At the HSE level, Li1 Na1 Te1 (space group Pnma, #62) shows a formation enthalpy of -1.13 eV/atom.

At the r²SCAN level, a lithium substitutional on silver (next to 3 Ag, 12 Au and 1 Sr) in Ag3 Au8 Sr1 (space group Cm, #8) (1 in every 9 substituted) shows a substitution energy E_sub of -0.97 eV.

At the HSE level, the (10-10) surface of Ca3PdIn3Ge2 (space group P-62m) (6.3 Å film) shows a vacuum work function of 3.56 eV.

According to HSE, ordered Mg₀.₅Zn₀.₅Se₀.₁₂₅Te₀.₈₇₅ (space group Pmm2, #25) has a Hill shear modulus of 18.01 GPa, an isotropic Young's modulus in the Voigt–Reuss–Hill (VRH) scheme of 47.41 GPa, an energy of mixing ΔE_mix (reference states: Mg₈SeTe₇ and Zn₈SeTe₇, both in space group Pmm2) of 14.70 meV/atom, a Poisson's ratio (Hill) of 0.316, a speed of sound (longitudinal, polycrystalline) of 3.844 km s⁻¹ and a shear sound speed (polycrystalline) of 1.994 km s⁻¹.

At the HSE06+D3(BJ) level, Sb2 Se2 Te3 (space group Cm, #8) shows a computed bandgap energy of 0.44 eV.

According to HSE, Ge1 Mn2 Rh3 (space group Cmmm, #65) has a magnetization M of 1.60 μ_B/atom.

At the r²SCAN level, an aluminum substitutional on manganese (site 2 of 2) in alpha-manganese(II) molybdate (space group C2/m, #12) (25% Al doping) (remark: not the ground state) shows a total magnetization of the cell of 16 Bohr magnetons and a maximum spin magnetic moment on a single atom of 4.211 Bohr magnetons.

According to PET-OMat-S (machine-learned potential), Ni2 Sc2 Si1 (space group Immm, #71) (remark: without LO-TO splitting) has a highest optical phonon frequency at Γ of 379 cm⁻¹.